We ran r2SCAN on LiCuInAlTe4 (space group I-4) (+3% uniaxial strain along [110], other dimensions held) (remark: without LO-TO splitting) and found that its highest zone-center phonon is 330 cm⁻¹.
When Hf2AlSi2 (space group Immm, orthorhombic) is calculated with r2SCAN (remark: without LO-TO splitting), the highest zone-center phonon is 457 cm⁻¹.
When RbYS2 (space group R-3m) is calculated with LDA (remark: without LO-TO splitting), the highest zone-center phonon is 279 cm⁻¹.
We ran LDA on KMoCl6 (space group R-3, rhombohedral) and found that its volume is 25 Å³ per atom.
We ran HISS on Cd2Hg2SSe3 (space group Pm) and found that its volume is 28 Å³ per atom.
We ran PET-OMat-S (machine-learned potential) on Cd2Zn3Se3Te2 (space group R3m, rhombohedral) (under biaxial strain of -0.5% in the (11-20) plane) (remark: without LO-TO splitting) and found that its highest zone-center phonon is 219 cm⁻¹.
We ran MACE-MPA-0 (machine-learned potential) on LaMoO4 (space group C2/c, monoclinic) and found that its bulk modulus is 115 GPa.
When ScTiRuFe (space group F-43m) is calculated with PBEsol, the volume is 14 Å³ per atom.
When Cs3KLi2P2 (space group Pm) is calculated with r2SCAN (remark: doubtful), the hole mass (harmonic mean over directions) is 1.966 m_e.
We ran PET-OMat-S (machine-learned potential) on Hf2TaVC4 (space group I4/mmm, tetragonal) and found that its volume is 11 Å³ per atom.
When Sr2Ir2GaGe (space group P4mm, tetragonal) is calculated with r2SCAN, the phonon-limited resistivity at 300 K is 40 μΩ cm.
When SrCa3S4 (space group R-3m, rhombohedral) is calculated with r2SCAN, the formation energy is -2.5 eV per atom.